First-principles data

Within DFT (r2SCAN), Ga4NiTb (Cmcm, No. 63) is found to have a density of 8.18 g/cm³, an energy above competing phases of 4 meV/atom and a states at Fermi level of 0.30 per eV per atom. Within DFT (r2SCAN), Rh3Ca2Si (R-3m, No. 166) is found to have a density of 6.76 g/cm³, an energy above competing phases of -13 meV/atom, a cohesive energy of 4.93 eV/atom and a states at Fermi level of 0.43 per eV per atom. Within DFT (r2SCAN), Ga2SiTe (I-42d) is found to have a density of 4.75 g/cm³, an energy above competing phases of 24 meV/atom and a cohesive energy of 3.35 eV/atom. Within DFT (r2SCAN), CuBa2GeSi2 (Fmmm, No. 69) is found to have a density of 5.02 g/cm³, an energy above competing phases of 1 meV/atom, a cohesive energy of 4.06 eV/atom and a states at Fermi level of 0.16 per eV per atom. Y5SiTe4 (I4/m, No. 87) was studied in r2SCAN+rVV10, where its density equals 5.76 g/cm³, its energy above competing phases equals 17 meV/atom, its cohesive energy equals 5.15 eV/atom and its states at Fermi level equals 0.48 per eV per atom. Within DFT (r2SCAN), TaPd9Sn2 (P4/mmm) is found to have a density of 12.09 g/cm³, an energy above competing phases of 3 meV/atom, a cohesive energy of 4.78 eV/atom and a states at Fermi level of 0.26 per eV per atom. InCuGeSe4 (I-4, No. 82) was studied in DFT (r2SCAN), where its density equals 5.23 g/cm³, its energy above competing phases equals -4 meV/atom and its cohesive energy equals 3.36 eV/atom. YHf2B6 (P6/mmm) was studied in DFT (r2SCAN), where its density equals 8.93 g/cm³, its energy above competing phases equals -5 meV/atom, its cohesive energy equals 6.95 eV/atom and its states at Fermi level equals 0.15 per eV per atom. Os5V4Mg (P4/mmm, No. 123) was studied in DFT (r2SCAN), where its density equals 14.13 g/cm³, its energy above competing phases equals 5 meV/atom, its cohesive energy equals 6.40 eV/atom and its states at Fermi level equals 0.70 per eV per atom. Mg4Pt2GaGe (P-6m2) was studied in DFT (r2SCAN), where its density equals 7.41 g/cm³, its energy above competing phases equals -10 meV/atom, its cohesive energy equals 3.79 eV/atom and its states at Fermi level equals 0.15 per eV per atom. Ga2Ti6O (Fm-3m, No. 225) was studied in DFT (r2SCAN), where its density equals 5.55 g/cm³, its energy above competing phases equals 27 meV/atom and its cohesive energy equals 5.02 eV/atom. Within DFT (r2SCAN), Mo2Sc5 (I4/mmm, No. 139) is found to have a density of 4.51 g/cm³, an energy above competing phases of 50 meV/atom, a cohesive energy of 4.43 eV/atom and a states at Fermi level of 0.69 per eV per atom. Within DFT (r2SCAN), Y2Si3 (Imm2, No. 44) is found to have a density of 4.05 g/cm³, an energy above competing phases of 88 meV/atom and a states at Fermi level of 0.26 per eV per atom. Within DFT (r2SCAN), Sn3NiZr5 (P63/mcm, No. 193) is found to have a density of 7.63 g/cm³, an energy above competing phases of 27 meV/atom, a cohesive energy of 5.36 eV/atom and a states at Fermi level of 0.89 per eV per atom. Re2W3Ta2 (I4/mmm, No. 139) was studied in DFT (r2SCAN), where its density equals 18.96 g/cm³, its energy above competing phases equals 98 meV/atom, its cohesive energy equals 8.03 eV/atom and its states at Fermi level equals 0.44 per eV per atom. ThCe2O6 (Immm, No. 71) was studied in DFT (r2SCAN), where its density equals 8.12 g/cm³, its energy above competing phases equals 7 meV/atom and its cohesive energy equals 7.31 eV/atom. Within DFT (r2SCAN), MgZnO2 (I-42d) is found to have a density of 4.28 g/cm³, an energy above competing phases of 69 meV/atom and a cohesive energy of 4.45 eV/atom. Within r2SCAN+U, Sr2CuO3 (Immm) is found to have a density of 5.47 g/cm³ and an energy above competing phases of -30 meV/atom. Within DFT (r2SCAN), Zr3TlC (Pm-3m) (no spin) is found to have a density of 8.52 g/cm³, a cohesive energy of 5.89 eV/atom and a states at Fermi level of 0.515 per eV per atom. SnIn2ZnP4 (I-42m, No. 121) was studied in r2SCAN+rVV10, where its density equals 4.67 g/cm³, its energy above competing phases equals 7 meV/atom and its cohesive energy equals 3.38 eV/atom. Ta2Mn4O9 (P-3c1, No. 165) was studied in r2SCAN+U, where its density equals 6.84 g/cm³ and its energy above competing phases equals -21 meV/atom. Experimentally, it has a density of 6.81 g/cm³ (hexagonal, Mn4Nb2O9 type, X-ray density). Within r2SCAN+rVV10, Ag2Te3 (Fdd2, No. 43) is found to have a density of 7.53 g/cm³, an energy above competing phases of 109 meV/atom, a cohesive energy of 2.71 eV/atom and a states at Fermi level of 0.37 per eV per atom. Sn3HgSbAs (P21/m, No. 11) was studied in r2SCAN+rVV10, where its density equals 7.90 g/cm³, its energy above competing phases equals 69 meV/atom, its cohesive energy equals 2.80 eV/atom and its states at Fermi level equals 0.40 per eV per atom. Within DFT (r2SCAN), Ca9Fe2N8 (C2/m) is found to have a density of 2.98 g/cm³, an energy above competing phases of 63 meV/atom and a cohesive energy of 4.38 eV/atom. Within DFT (r2SCAN), La2Bi2O7 (Fd-3m) is found to have a density of 7.69 g/cm³, an energy above competing phases of 58 meV/atom, a cohesive energy of 5.21 eV/atom and a states at Fermi level of 0.47 per eV per atom. Within r2SCAN+U, CoCu6O8Cl (Fm-3m, No. 225) is found to have a density of 5.53 g/cm³, an energy above competing phases of 0 meV/atom and a states at Fermi level of 0.17 per eV per atom. Within r2SCAN+U, Sr2GdMoO6 (P21/c) is found to have a density of 6.14 g/cm³ and an energy above competing phases of 10 meV/atom. Cd3Mg2TeS4 (I-4m2, No. 119) was studied in DFT (r2SCAN), where its density equals 4.10 g/cm³, its energy above competing phases equals 42 meV/atom and its cohesive energy equals 3.14 eV/atom. Hf3GeO8 (P-43m, No. 215) was studied in r2SCAN+rVV10, where its density equals 9.64 g/cm³, its energy above competing phases equals 9 meV/atom and its cohesive energy equals 7.28 eV/atom. Within DFT (r2SCAN), Ni6Ge2B (P-62m, No. 189) is found to have a density of 8.82 g/cm³, an energy above competing phases of -5 meV/atom, a cohesive energy of 4.93 eV/atom and a states at Fermi level of 0.48 per eV per atom. Within DFT (r2SCAN), BeAl2S4 (I-4) is found to have a density of 2.37 g/cm³, an energy above competing phases of 8 meV/atom and a cohesive energy of 4.50 eV/atom. Be2Sc3Si4 (C2/m, No. 12) was studied in DFT (r2SCAN), where its density equals 3.17 g/cm³, its energy above competing phases equals -19 meV/atom, its cohesive energy equals 4.89 eV/atom and its states at Fermi level equals 0.29 per eV per atom.